Computed values

At the DFT-HSE06 level, triclinic Mn(C3H6O)2(SCN)2 (P-1, #2) shows a theoretical VBM–CBM gap of 3.88 eV.

According to DFT-HSE06, tetragonal Ca8AuSb5 (I-4, #82) has a theoretical VBM–CBM gap of 1.08 eV.